compound  space group  functional  result
Sr2PtGa  R3m  PBEsol with the coupling to phonons  Sommerfeld coefficient γ 10.23 mJ/(mol K²)
BiIBr2  #12  r2SCAN+D3  formation energy -0.7 eV per atom
tetragonal InTlSe2  -  derived from perturbation theory for the dielectric response (r2SCAN)  largest principal refractive index 3.00; mean Born charge of In 2.85 e
PtCuPS2  #36  r²SCAN  volume 17 Å³ per atom
ThLa2O4F2  #164  HSE  calculated band gap 6.0 eV
BaAg2Se2  P63/mmc  r2SCAN+rVV10  calculated least direct gap 0.64 eV
Rb2GeI2Br2  #42  HSE  calculated band gap 1.7 eV
Cs2SrCl4  Pbam  r2SCAN+rVV10  calculated band gap 5.4 eV